formula  method  net atoms-in-molecules (AIM) charge of the adsorbate [e]  work function shift on adsorption at 1 adsorbate per 1.07 nm² [eV]  top harmonic vibrational frequency of the adsorbed species [1/cm]
CHCHC(C)CHCH/HfSi(210) (Si termination, lattice parameters b < c < a)  rev-vdW-DF2  -3.58  -0.12  3031